DFT results

| Formula | System | Method | Remark | q(Si) of the kicked atom (Bader partitioning, before recoil) [e] | Average Bader charge on the bonded Si neighbours prior to recoil [e] |
|---|---|---|---|---|---|
| H-covered Si(110) (one H on each first-layer Si) after incorporating 3.2 HF units per nm² of surface | recoil ejection of SiF3 from the surface, center-of-mass impulse on SiF₃ along the outward normal, with its Si atom 0.97 Å below the highest atom and 1 Si-Si bond to the substrate, cell area 1.25 nm², T = 0 K | r²SCAN | Bader's method divides the host's own bonds unreliably | 2.14 | 0.81 |